{"compound": "W-for-Si substitution at the Σ5 (310)[001] STGB of fluorite NiSi₂", "system": "Γ = 1/0.92 atoms/nm²", "method": "r2SCAN", "remark": "not checked against measurements; the solute relaxes over 1 Å off that site", "segregation energy from its most stable form, off the lattice sites beside an empty Si site, in bulk NiSi2 (negative if bound) (most stable site) [eV]": -0.72}